Q: What does ωB97X-D3(BJ) give for SiH(CH3)3 + N2H4 → SiH(CH3)2(NHNH2) + CH4 (gas-phase protonolysis)?
A: The change in entropy from reactants to products at 298 K and 1 bar is -7.8 J/(mol K) and the vibrational zero-point term in ΔrH is -5.0 kJ mol⁻¹.

Q: What does ωB97M-V//ωB97X-D3(BJ) give for gas-phase fragmentation of the RhF4⁻ anion to F⁻ and neutral RhF3 (remark: not checked against measurements)?
A: The E_diss at 0 K is 4.32 eV.

Q: What does ωB97M-V//PBE0-D3(BJ) give for the gas-phase reaction GeBr4 + NH3 → GeBr3(NH2) + HBr (remark: not checked against measurements)?
A: The reaction enthalpy at 298 K is 48.0 kJ mol⁻¹, the Gibbs free energy change of the reaction at 298 K and 1 bar is 41 kJ mol⁻¹, the Gibbs free energy change of the reaction at 500 K and 1 bar is 36 kJ mol⁻¹ and the Gibbs free energy change of the reaction at 700 K and 1 bar is 29 kJ mol⁻¹.

Task: estimate the B2GP-PLYP-D3(BJ)//ωB97X-D3(BJ) result for the gas-phase dissociative electron attachment e⁻ + PH(OH) → P(OH)⁻ + H (remark: not checked against measurements).
Answer: 0 K thermochemical limit for the reaction 2.53 eV

Q: What does DD-PBE0 give for substitutional Cl at the O site in low-density amorphous InGaZnO4 (ρ = 4.75 g/cm³) (at an O site originally bonded to Ga at 1.81 Å, In at 2.05 Å, In at 2.21 Å, Fermi level at the conduction band minimum, against ½Cl2 and ½O2) (remark: a learned potential made the glass; not checked against measurements; one site in one model; may include the glass's own relaxation; the ion has left its site, so it's more like an interstitial near a neutral vacancy)?
A: The energy of formation for charge state -1 is 0.62 eV.

Task: estimate the r2SCAN+rVV10//rev-vdW-DF2 result for atomic H adsorbed on Al-terminated θ-CuAl2(001) (remark: the same calculation in rev-vdW-DF2 missed its lab check).
Answer: ΔEf (vs. H2(g)) -0.07 eV

Task: estimate the B3LYP-D4/C-PCM result for the second intermediate in the aqueous cleavage of the Si-Sb bond of SiH2(OH)-SbH2 (a cluster model of antimony-doped silicon) by OH⁻ (3 further explicit waters, etchant at 1 mol/L, associative path; at this point: with the bond broken and a new group on the center).
Answer: d(Si–Sb) for the bond to the leaving group 4.369 Å

Task: estimate the B2GP-PLYP-D3(BJ)//ωB97X-D3(BJ) result for the gas-phase dissociation MoO2(OMe) → MoO(OMe) + O (remark: not checked against measurements).
Answer: energy required to break the bond at T = 0 K 6.54 eV

Q: What does ωB97M-V//ωB97X-D3(BJ) give for the gas-phase dissociative electron attachment e⁻ + PhPO3H2 → Ph⁻ + PO(OH)2 (parent molecule: phenylphosphonic acid) (remark: not checked against measurements)?
A: The 0 K thermochemical limit for the reaction is 3.28 eV.

Task: estimate the r2SCAN+rVV10 result for one NH3 molecule in hydrogenated a-SiCN containing 21 atom % H (Si46N32C26H28 supercell) (at one cell's lowest site, centred 0.46 Å from the nearest atom of the undisturbed glass, closest contact H to N 1.43 Å, at rest) (remark: the glass is a bond-switching model; bonds of the glass change; for the intact gas, which may also react with the glass; counted from a lower form of the glass).
Answer: ω_harm of the guest (highest mode, fixed host) 3410 cm-1, 2nd highest harmonic frequency from the guest-only partial Hessian 3250 cm-1, guest harm. vib. freq. (3rd highest, glass fixed) 1690 cm-1, 4th highest harmonic frequency of the guest (host atoms fixed) 1520 cm-1, 5th highest harmonic frequency of the guest (host atoms fixed) 1440 cm-1 and 6th highest harmonic frequency of the guest (host atoms fixed) 1180 cm-1

Task: estimate the HSE06 result for one Si atom replacing C in the vicinity of the SiO2/4H-SiC(11-20) interface (3.7 Å into the 4H-SiC from interface 2, at a site bonded to 4 Si) (remark: one site in one model; its depth differs with its charge; this method missed its lab check).
Answer: isotropic hyperfine coupling constant A_iso of the 29Si nucleus with the most spin density, charge state +3 -104.8 MHz

Q: What does r2SCAN+rVV10//rev-vdW-DF2 give for cyclo[CH(O)CHCHCHCHCH]* decomposition to C6H6* and adsorbed atomic oxygen on the (10-15) surface of ruthenium (remark: not checked against measurements)?
A: The energy change of the surface reaction, each species adsorbed on its own is -1.45 eV.

Task: estimate the r2SCAN-D4//ωB97X-D3(BJ) result for the gas-phase dissociative ionization e⁻ + AsMe2Ph → AsMe2 + Ph⁺ + 2 e⁻ (remark: not checked against measurements).
Answer: 0 K thermochemical limit for the reaction 11.19 eV

Q: What does ωB97M-V//ωB97X-D3(BJ) give for PH(SiH3)⁻(g) → P(SiH3)⁻(g) + H(g) (remark: not checked against measurements)?
A: The E_diss at 0 K is 3.47 eV.

Task: estimate the optB88-vdW//r2SCAN+rVV10 result for an inhibitor layer of chlorotrimethylsilane (bound by SiMe3Cl → SiC3H9* + Cl*) on clean (110) facet of Mo (1.54 nm² cell) (remark: r2SCAN+rVV10 missed its lab check on layers' densities and losses; its electronic state is in doubt).
Answer: reaction energy per additional molecule on increasing the coverage from 0 to 0.7 nm⁻² -2.23 eV, reaction energy per additional molecule on increasing the coverage from 0.7 to 1.3 nm⁻² -2.46 eV, reaction energy per additional molecule on increasing the coverage from 1.3 to 2 nm⁻² -2.23 eV and reaction energy per additional molecule on increasing the coverage from 2 to 2.6 nm⁻² -1.03 eV

Task: estimate the harmonic transition-state theory on RPBE//rev-vdW-DF2 result for the reaction SiCl2OCH3* → CH3O* + SiCl2* on Si-terminated TaSi2(10-12).
Answer: log10(kf/s⁻¹) at 200 °C 9.5, log10(kf/s⁻¹) at 300 °C 10.1, log10(kf/s⁻¹) at 400 °C 10.6 and base-10 logarithm of the per-site reverse rate constant in s⁻¹ at 300 °C and unit coverages 12.7